First-principles data

Task: estimate the r²SCAN result for an O atom (bonded to 2 Ga and 1 Zn; 2.33 Å from the defect) at an O vacancy (charge +2; the missing O was bonded to 1 In and 2 Ga; nearest metals Ga at 2.0 Å, In at 2.1 Å, In at 2.8 Å, Ga at 3.0 Å and Ga at 3.1 Å) in amorphous InGaZnO4 (cooled at 270 K/ps) (remark: not checked against measurements; a learned potential made the glass; without the cell's charged background, about 0.2 eV higher per unit of positive charge; with the core hole its sign may differ).
Answer: initial-state O 1s core-level shift (CLS) from the mean O binding energy in the defect-free film 0.37 eV and defect-induced initial-state shift in the O 1s binding energy of the same atom 0.51 eV

Task: estimate the r²SCAN result for an O atom (bonded to 3 In and 1 Zn; 3.83 Å from the defect) at an O vacancy (charge +2; the missing O was bonded to 3 In; nearest metals In at 2.2 Å, In at 2.4 Å, In at 2.7 Å, Zn at 2.9 Å and In at 3.4 Å) in amorphous indium-zinc oxide (5:1 In:Zn) (remark: not checked against measurements; a learned potential made the glass; without the cell's charged background, about 0.2 eV higher per unit of positive charge; with the core hole its sign may differ).
Answer: initial-state O 1s core-level shift (CLS) from the mean O binding energy in the defect-free film 0.80 eV and defect-induced initial-state shift in the O 1s binding energy of the same atom 0.21 eV

Task: estimate the r²SCAN result for an O atom (bonded to 2 In and 1 Ga; 3.95 Å from the defect) at an O vacancy with one H 2.5 Å away (charge +1; as H on metal; the missing O was bonded to 3 Ga; the metals nearest to the vacant site are Ga at 1.8 Å, Ga at 2.2 Å, Ga at 2.3 Å, Zn at 2.8 Å and Ga at 3.1 Å) in non-crystalline In–Ga–Zn oxide with [In]:[Ga]:[Zn] = 1:4:1 (remark: not checked against measurements; a learned potential made the glass; without the cell's charged background, about 0.2 eV higher per unit of positive charge; with the core hole its sign may differ).
Answer: initial-state O 1s core-level shift (CLS) from the mean O binding energy in the defect-free film 0.18 eV and defect-induced initial-state shift in the O 1s binding energy of the same atom 0.30 eV